| Crystal | Space group | System | Theory | Result |
|---|---|---|---|---|
| RuTaZr | - | (110) film, ~11 Å thick, outermost Ru replaced by Co | HSE | density of states within about 0.2 eV of the Fermi level 0.360 states/eV per atom; spin polarisation near the Fermi level 17.00 %; largest spin moment on one atom 1.685 μB |
| MoTa3 | I4/mmm, No. 139 | (100)-oriented surface, film 9.2 angstroms in thickness | r²SCAN | density of states within about 0.2 eV of the Fermi level 1.030 states/eV per atom |
| Al2CoY | - | (001) film, ~14 Å thick | GGA-PBEsol | density of states within about 0.2 eV of the Fermi level 0.646 states/eV per atom |
| Ti2HfSb | Cmcm, No. 63 | - | GGA-PBEsol | density of states within about 0.2 eV of the Fermi level 0.746 states/eV per atom; shear modulus (Hill average) 44.35 GPa; Young's modulus (Hill average) 119.1 GPa; Poisson's ratio (Hill average) 0.343; longitudinal speed of sound in a polycrystal 4.622 km/s; transverse speed of sound in a polycrystal 2.262 km/s |